Calculated properties

formula, symmetry, case, method, remark, result
SnGe3SeTe3, Pm, "neutral selenium antisite on the tellurium site (Se_Te) (site 1 of 3), 32-atom cell", HSE12, -, calculated largest spacing between adjacent energy levels near the Fermi level 0.695 eV; calculated highest occupied to lowest unoccupied eigenvalue gap 0.695 eV
RaHfS3, Pm, -, DD-RSH-CAM, -, calculated largest spacing between adjacent energy levels near the Fermi level 1.587 eV; calculated highest occupied to lowest unoccupied eigenvalue gap 1.587 eV
Sr6V4AsO15, R3m, -, r2SCAN+D3(BJ)-ATM, -, calculated largest spacing between adjacent energy levels near the Fermi level 1.602 eV; calculated highest occupied to lowest unoccupied eigenvalue gap 0.000 eV
GaAl4N5, I4/m, -, B3LYP, -, calculated largest spacing between adjacent energy levels near the Fermi level 5.132 eV; calculated highest occupied to lowest unoccupied eigenvalue gap 5.132 eV
Sn2ZrHfSe8, P3m1, -, LDA, -, calculated largest spacing between adjacent energy levels near the Fermi level 0.275 eV; calculated highest occupied to lowest unoccupied eigenvalue gap 0.275 eV
GaAlS3, Pnma, "neutral Al vacancy, 40-atom cell", HSE, "doubtful: the cell, or its vacuum, may be too small for this result", calculated largest spacing between adjacent energy levels near the Fermi level 3.088 eV; calculated highest occupied to lowest unoccupied eigenvalue gap 0.178 eV; net spin magnetic moment per cell 1 μB; largest on-site spin moment 0.192 μB
Al2BP3, Cm, "silicon dopant on an aluminum site (Si_Al) (site 1 of 4), 1 in 24", HSE, -, calculated largest spacing between adjacent energy levels near the Fermi level 1.587 eV; calculated highest occupied to lowest unoccupied eigenvalue gap 0.000 eV
Sc2BaO4, Cmcm, "sulfur dopant on an oxygen site (S_O) (next to 3 Sc), 1 in 24", ωB97X, -, calculated largest spacing between adjacent energy levels near the Fermi level 8.399 eV; calculated highest occupied to lowest unoccupied eigenvalue gap 8.399 eV